Simulation summary

Task: estimate the DD-RSH-CAM result for interstitial Au ($\mathrm{Au_{i}}$) in fluorite CaF$_{2}$ (remark: the guest may have taken a host atom's site).
Answer: distance between Au and its nearest neighbor F in the +3 charge state 1.87 Å, distance between Au and its nearest neighbor F in the +2 charge state 2.04 Å and distance between Au and its nearest neighbor Ca in the -1 charge state 2.59 Å